Al2AsSb (No. 115), [110] axis strained uniaxially by +1% / GW (G₀W₀@PBE) / computed E_gap: 1.17 eV
SnBi2Te4 (No. 119), ε = +1% along [001], all other strain components zero / GGA-PBE / computed E_gap: 0.00 eV
Mg2Sb2O5 (No. 164) / rev-vdW-DF2 / computed E_gap: 1.04 eV
TiSiC2 (No. 186), [1-100] axis strained uniaxially by -4.5% / GGA-PBEsol / computed E_gap: 0.73 eV
InCrF4 (P-43m), on the lattice of InTiF4 / GGA-PBEsol / computed E_gap: 0.00 eV
BiSb3SeTe5 (Cm) / HSE06@PBE (remark: doubtful: the step to a band edge, which was taken from another method's bands, may not hold here) / computed E_gap: 0.32 eV
YAlBN3 (P3m1) / GGA-PBEsol / computed E_gap: 1.56 eV
In3GaP2As2 (No. 25) / LDA (remark: doubtful: the gap is so narrow that the bands may be crossed or inverted) / computed E_gap: 0.10 eV
Ge2SSeTe2 (No. 12) / GGA-PBE / computed E_gap: 0.00 eV
Sn3GeO4 (No. 12) / HSE06@PBE / computed E_gap: 0.68 eV
Zr2TaNbSi4 (No. 10), +1% (100) biaxial strain / r²SCAN / computed E_gap: 0.00 eV
In3SbS2Se4 (No. 8), [100] axis strained uniaxially by +1.5% / PBE+D3(BJ) / computed E_gap: 0.44 eV
HfTiSi2 (No. 26), +2% (001) biaxial strain / GGA-PBE / computed E_gap: 0.00 eV
MgZn3S3Se (No. 160), [1-100] axis strained uniaxially by +0.5% / GGA-PBEsol / computed E_gap: 1.56 eV
Ti2Ni2GeSi (No. 31) / revTPSS / computed E_gap: 0.00 eV
wurtzite ZnS (P63mc) / PBE0@PBE / computed E_gap: 4.21 eV; vs experiment: band gap 3.91 eV (2H, 2 K, gap at Gamma)